First-principles data

When ZnInAsSe (Pmn21) is calculated with hybrid DFT (HSE06), the calculated Eg is 1.00 eV.
We ran DFT (r2SCAN) on Sc4P3Te(20-23) (P63/mmc) and found that its surface energy is 1.23 J m⁻².
We ran hybrid DFT (HSE06) on ordered AgInSe0.5S1.5 (C2) and found that its calculated direct gap Eg^dir is 1.35 eV.
We ran band alignment in G0W0 (on r2SCAN's bands) on WCaSr2O6(110) (I4/m) (remark: from the mean of two faces 0.9 eV apart; about 1.2 eV more on a face of like energy; the crystal distorts in a learned potential) and found that its ionisation potential of the most stable crystal face from one-shot GW is 6.74 eV and its EA (G0W0) is 1.63 eV.
When the (001) surface of CuC6O4N6H4 (C2/m) is calculated with r2SCAN+rVV10, the surface energy is 0.25 J m⁻².
When Nb2Mg3O8 (C2/m) is calculated with DD-RSH-CAM with spin-orbit coupling, the calculated Eg is 7.71 eV.
We ran DFT (r2SCAN) on RuTiCa2O6(010) (P21/c) and found that its surface energy is 1.35 J m⁻².
When Au2Ge(110) (Pbcn) is calculated with DFT (r2SCAN) (remark: on (110), N next to Ge, H to Au), the ΔE‡_diss from NH3(g) (r²SCAN) is 0.89 eV, the DFT-r2SCAN reaction barrier for NH3 dissociation from the adsorbed molecular precursor is 1.29 eV, the r2SCAN transition-state energy for NH3 dissociation is 0.887 eV and the EFS(NH3 dissociation, adjacent fragments, r²SCAN) is 0.56 eV.
We ran DFT (r2SCAN) on Cr2Mo (Fd-3m) and found that its calculated Eg is 0.00 eV.
When a neutral vacancy on the Cu sublattice (VCu) in kesterite-type ZnCu2SiTe4 is calculated with r2SCAN+rVV10, the net magnetic moment of the vacancy supercell relative to the pristine supercell is 0.00 Bohr magnetons.
When PtSe2 (R-3m) is calculated with hybrid DFT (HSE06), the calculated Eg is 0.79 eV. Measurements on PtSe2 (1T, P-3m1) find a band gap of 0.62 eV (film, bilayer, scanning tunneling spectroscopy).
We ran the study of doping limits (r2SCAN, against HSE06's band edges) on stannite CdCu2SiTe4 and found that its n-type Fermi-level limit below EC is 0.70 eV, its p-type doping limit above the VBM is -0.05 eV and its higher of the two doping limits, each measured into the gap from its band edge is 0.70 eV.
We ran r2SCAN+rVV10 on HgCsSbSe3(112) (Cmc21) and found that its surface energy is 0.32 J m⁻².
We ran r2SCAN+rVV10 on hexagonal GeSb2Te4 and found that its shear modulus is 24 GPa and its Young's modulus E is 59 GPa.
We ran DFT (r2SCAN) on fluorite-type Ga2Au and found that its ρ_calc is 9.84 g/cm3, its energy above the convex hull of competing phases is -77 meV atom⁻¹, its cohesive energy (E_coh) is 3.24 eV/atom and its total density of states (TDOS) at EF is 0.28 per eV per atom.
When Y24Al7OsO48 (Cm) is calculated with DFT (r2SCAN), the formation energy is -3.63 eV/atom.